At the r²SCAN level, CeNiC₂ [Amm2] shows a mean Bader basin volume (Ce) of 18.6 Å³, a mean Bader basin volume (Ni) of 12.6 Å³ and a mean Bader basin volume (C) of 10.7 Å³.
At the r²SCAN+rVV10 level, C8H22MnSi2 [P-1] shows a mean Bader basin volume (Mn) of 13.5 Å³, a mean Bader basin volume (Si) of 4.5 Å³, a mean Bader basin volume (C) of 14.1 Å³ and a mean Bader basin volume (H) of 6.8 Å³.
According to r²SCAN, Ti₄VN₄ [I4/m] has a mean Bader basin volume (Ti) of 8.8 Å³, a mean Bader basin volume (V) of 12.8 Å³ and a mean Bader basin volume (N) of 11.1 Å³.
According to r²SCAN, MgAu4Al [C2/m] has a mean Bader basin volume (Mg) of 5.5 Å³, a mean Bader basin volume (Au) of 22.5 Å³ and a mean Bader basin volume (Al) of 6.2 Å³.
According to r²SCAN, Ra3CdGe2O8 [P-3m1] has a mean Bader basin volume (Ra) of 26.9 Å³, a mean Bader basin volume (Cd) of 13.6 Å³, a mean Bader basin volume (Ge) of 7.9 Å³ and a mean Bader basin volume (O) of 15.5 Å³.
According to r²SCAN+U, manganese aluminate spinel [Fd3̄m] has a mean Bader basin volume (Mn) of 11.3 Å³, a mean Bader basin volume (Al) of 3.3 Å³ and a mean Bader basin volume (O) of 12.8 Å³.
According to r²SCAN, Y₆Ni₂Rh [Immm] has a mean Bader basin volume (Y) of 20.7 Å³, a mean Bader basin volume (Ni) of 25.7 Å³ and a mean Bader basin volume (Rh) of 38.6 Å³.
According to r²SCAN, LaNiPdGe2 [I-4m2] has a mean Bader basin volume (La) of 21.3 Å³, a mean Bader basin volume (Ni) of 14.8 Å³, a mean Bader basin volume (Pd) of 19.1 Å³ and a mean Bader basin volume (Ge) of 18.6 Å³.